the acid dissociation [Au(OH)(H2O)3]²⁺ ⇌ [Au(OH)2(H2O)2]⁺ + H⁺ in water was studied in r2SCAN-D4/SMD//B3LYP-D4 with 12 explicit outer waters (remark: the same calculation in ωB97M-V/SMD missed its lab check; the method's mean absolute error on like measurements is 2.6 log units), where its pKa at 25 °C equals -3.2.
the gas-phase dissociative electron attachment e⁻ + CH2SiH3 → SiH2CH2 + H⁻ (parent molecule: silylmethyl radical) was studied in ωB97M-V//ωB97X-D3(BJ) (remark: not checked against measurements), where its thermochemical threshold energy at 0 K equals 1.62 eV.